- MnPd4Pt (C2/m): BLYP (remark: not the ground state; doubtful: it includes the strain energy of another functional's geometry) energy relative to the composition-weighted average of MnPt$_{5}$ and MnPd$_{5}$ in their C2/m forms -15.89 meV per atom